Calculated properties

ordered InP₀.₅As₀.₅ in P4̄m2, +2.25% axial strain in the [001] direction by B3LYP -> calculated E_gap 0.99 eV